Compound  Case  Method  Remark  Mean effective coordination number (ECoN) of Sm  Mean distance from Sm to its bonded neighbours [Å]  Mean QTAIM charge of Sm [e]  Minimum distance between samarium atoms [Å]  d_min(Sm–V_O) [Å]  Mean bond-vector change far from the dopant atoms [Å]
slab model of the monoclinic ZrO2 (001) surface (P21/c, free-standing, 6 cation layers)  2×1 cell, bare, doped with 2 Sm for Zr and 1 O vacancy per 54 Å² cell, dopants in the outermost cation layer  r2SCAN+rVV10  not checked against measurements  4.8  2.280  2.10  4.14  2.36  0.05